When Al$_{3}$Sn (space group C2/m, No. 12) is calculated with GGA-PBE (remark: doubtful: it includes the strain energy of another functional's geometry), the heat of formation is 0.16 eV atom⁻¹. We ran r2SCAN+rVV10 on PtSiCSn (space group P3m1) (+1.5% biaxial strain in the (0001) plane) and found that its density of states N(E) averaged over approximately E$_{F}$ ± 0.2 eV is 0.313 states/eV per atom.